First-principles data

| Formula | Symmetry | System | Functional | Remark | Surface formation energy [J/m²] |
|---|---|---|---|---|---|
| YHf4Co5 intermetallic | #123 | (110) surface, thickness t = 8.9 Å | DFT-PBEsol | - | 1.72 |
| NbMo2 | I4/mmm | (001) surface, 19.1 Å film | DFT-HSE06 | doubtful: it includes the strain energy of another functional's geometry | 4.25 |
| TiCu2 intermetallic | #63 | (010) surface, thickness t = 9.0 Å | DFT-PBEsol | - | 1.87 |
| Rh5InAl4 | P4/mmm | (110) surface, 8.4 Å film | PET-OMat-S (machine-learned potential) | - | 1.62 |
| rhodium silver fluoride RhAg2F8 | #12 | (100) surface, thickness t = 9.6 Å | DFT-PBEsol | - | 0.21 |
| SrIr2In2 intermetallic | #139 | (100) surface, thickness t = 9.0 Å | DFT-PBEsol | - | 1.11 |
| Rh2Pt | I4/mmm | (100) surface, 8.1 Å film | DFT-HSE06 | doubtful: it includes the strain energy of another functional's geometry | 2.40 |
| AuCu2 intermetallic | #141 | (001) surface, thickness t = 5.7 Å | HISS | doubtful: it includes the strain energy of another functional's geometry | 1.12 |
| ScIn2N3 | Immm | (010) surface, 11.6 Å film | r2SCAN+rVV10+SOC | - | 1.26 |
| Ba2Zn intermetallic | #140 | (101) surface, thickness t = 11.0 Å | DFT-r2SCAN | - | 0.41 |
| Ta5W intermetallic | #65 | (010) surface, thickness t = 20.8 Å | r2SCAN+SOC | - | 2.64 |
| MgZr2 intermetallic | #12 | (10-11) surface, thickness t = 5.5 Å | DFT (LDA) | doubtful: it includes the strain energy of another functional's geometry | 1.38 |
| potassium iridium fluoride KIrF6 | #166 | (11-20) surface, thickness t = 3.8 Å | r2SCAN+SOC | doubtful: it includes the strain energy of another functional's geometry | 0.08 |
| Sr2NiO3Cl(100) slab | #129 | thickness t = 7.6 Å | r2SCAN+rVV10 | doubtful: it includes the strain energy of another functional's geometry | 1.02 |
| hafnium gallium phosphide Hf6GaP2 | #189 | (10-10) surface, thickness t = 12.3 Å | DFT-HSE06 | doubtful: it includes the strain energy of another functional's geometry | 1.92 |
| K2Ag2GeSe4(010) slab | #70 | thickness t = 13.7 Å | DFT-r2SCAN | - | 0.26 |